(0001)-oriented As3Ba5 surface (P6_3/mcm), top layer half a layer of Ba, then Ba3As3, from the bulk band edges by r2SCAN+rVV10 -> valence band maximum below the vacuum level 2.2 eV
(031)-oriented MgNZr6 surface (P-1), top layer 3 Zr, then MgN by r²SCAN -> surface energy σ 1.6 J/m²